crystal, space group, system, functional, remark, result
orthorhombic ScSn2BiO6, "Imm2, orthorhombic", pressure: 4 GPa, GGA-PBE, -, longest distance from O to its first shell of neighbours 2.204 Å; change in volume -5.491 %
monoclinic Zn2As2O7, "C2/m, monoclinic", +1% [010] uniaxial strain, r2SCAN meta-GGA, -, longest distance from O to its first shell of neighbours 1.716 Å; mean transverse strain -0.355 %
orthorhombic NdOBr, "Cmme, orthorhombic", -0.75% [100] uniaxial strain, GGA-PBEsol, -, longest distance from O to its first shell of neighbours 2.307 Å; mean transverse strain 0.501 %
orthorhombic Y3TaO7, "Cmcm, orthorhombic", pressure: 4 GPa, GGA-PBEsol, -, longest distance from O to its first shell of neighbours 2.327 Å; change in volume -2.201 %
orthorhombic SrHfO3, "Pnma, orthorhombic", +3.6% equibiaxial strain in (001), GGA-PBEsol, -, longest distance from O to its first shell of neighbours 2.135 Å; strain normal to the (001) plane -2.801 %
monoclinic WCr3O8, "Pm, monoclinic", -1.5% equibiaxial strain in (001), GGA-PBE, -, longest distance from O to its first shell of neighbours 2.104 Å; strain normal to the (001) plane 1.149 %
orthorhombic ordered Hf0.5Zr0.5O2, "Pmmn, orthorhombic", -, r2SCAN meta-GGA, -, longest distance from O to its first shell of neighbours 2.070 Å
orthorhombic Li3VO4, "Pnma, orthorhombic", -1.5% [001] uniaxial strain, r2SCAN meta-GGA, -, longest distance from O to its first shell of neighbours 1.927 Å; mean transverse strain 0.329 %
sinoite (Si2N2O), -, -1% [001] uniaxial strain, GGA-PBEsol, -, longest distance from O to its first shell of neighbours 1.634 Å; mean transverse strain 0.122 %
monoclinic HfVO4, "Pc, monoclinic", -2% equibiaxial strain in (001), r2SCAN meta-GGA, -, longest distance from O to its first shell of neighbours 2.252 Å; strain normal to the (001) plane 1.839 %
orthorhombic Ag2NiGeO4, "Pmm2, orthorhombic", -2% equibiaxial strain in (001), GGA-PBEsol, -, longest distance from O to its first shell of neighbours 2.001 Å; strain normal to the (001) plane 2.799 %
orthorhombic Sr2HfTiO6, "Amm2, orthorhombic", -2% [010] uniaxial strain, GGA-PBE, -, longest distance from O to its first shell of neighbours 2.091 Å; mean transverse strain 0.503 %
orthorhombic TiWO5, "Pmn2_1, orthorhombic", -, GGA-PBE, -, longest distance from O to its first shell of neighbours 2.009 Å
orthorhombic CaSrTi2O6, "Pmm2, orthorhombic", -1% equibiaxial strain in (001), GGA-PBE, -, longest distance from O to its first shell of neighbours 1.956 Å; strain normal to the (001) plane 2.744 %
monoclinic NaCo5O3F5, "Cm, monoclinic", +1.5% [010] uniaxial strain, GGA-PBE, not the ground state, longest distance from O to its first shell of neighbours 2.064 Å; mean transverse strain -0.427 %
cotunnite HfO2, Pnma, at 1.5 GPa, GGA-PBE, -, longest distance from O to its first shell of neighbours 2.272 Å; change in volume -0.663 %
orthorhombic BaBiO2Cl, "Cmcm, orthorhombic", -, DFT-LDA, -, longest distance from O to its first shell of neighbours 2.176 Å
AlTaO4, C2/m, -2.4% biaxial strain in the (001) plane, GGA-PBEsol, -, longest distance from O to its first shell of neighbours 2.149 Å; strain normal to the (001) plane 1.494 %
Ti3N2O3, Cmc21, -, GGA-PBE, -, longest distance from O to its first shell of neighbours 2.199 Å
orthorhombic MoO3, "Cmcm, orthorhombic", pressure: 2 GPa, rev-vdW-DF2, -, longest distance from O to its first shell of neighbours 1.941 Å; change in volume -4.978 %
orthorhombic Pb2SbVO6, "Amm2, orthorhombic", -, GGA-PBEsol, -, longest distance from O to its first shell of neighbours 2.074 Å
orthorhombic CdInAlO4, "Imma, orthorhombic", +2.4% equibiaxial strain in (001), GGA-PBE, -, longest distance from O to its first shell of neighbours 2.252 Å; strain normal to the (001) plane -2.827 %
monoclinic Zn2SO4, "P2/c, monoclinic", -1.5% equibiaxial strain in (001), PBE+D3(BJ), -, longest distance from O to its first shell of neighbours 1.507 Å; strain normal to the (001) plane 1.580 %
Sr2PdO3, Immm, -, r2SCAN meta-GGA, -, longest distance from O to its first shell of neighbours 2.053 Å
alpha-CdSO4, Pmn21, -4.5% uniaxial strain along [001], GGA-PBE, -, longest distance from O to its first shell of neighbours 1.499 Å; mean transverse strain 0.986 %
monoclinic Na3Cu5O4, "Cm, monoclinic", -0.8% equibiaxial strain in (001), GGA-PBEsol, -, longest distance from O to its first shell of neighbours 1.859 Å
HfTi3O8, C222, +3% biaxial strain in the (100) plane, GGA-PBEsol, -, longest distance from O to its first shell of neighbours 2.117 Å; strain normal to the (100) plane -3.427 %
orthorhombic GeSi2O6, "C222, orthorhombic", -0.5% equibiaxial strain in (001), GGA-PBE, -, longest distance from O to its first shell of neighbours 1.743 Å; strain normal to the (001) plane 0.616 %
orthorhombic Li2MnNbO4, "Imma, orthorhombic", +0.75% equibiaxial strain in (010), GGA-PBE, -, longest distance from O to its first shell of neighbours 2.283 Å; strain normal to the (010) plane -0.515 %
Sc2PbZrO6, Pmn21, +1.5% uniaxial strain along [100], GGA-PBE, -, longest distance from O to its first shell of neighbours 2.363 Å; mean transverse strain -0.399 %
monoclinic ScAlO3, "C2/m, monoclinic", -1.5% [100] uniaxial strain, GGA-PBEsol, -, longest distance from O to its first shell of neighbours 1.794 Å; mean transverse strain 0.386 %
orthorhombic SnGeSi2O8, "Imm2, orthorhombic", pressure: 5 GPa, GGA-PBEsol, -, longest distance from O to its first shell of neighbours 2.003 Å; change in volume -2.009 %